Experimentally, SnSe (Pnma) has a band gap of 0.9 eV (indirect). When SnSe (tin(II) selenide) (space group P21/m, no. 11) is calculated with HSE06, the calculated band gap is 0.94 eV. When CsAlTe2 (space group Immm, no. 71) (at 6 GPa) is calculated with HSE06, the calculated band gap is 1.83 eV.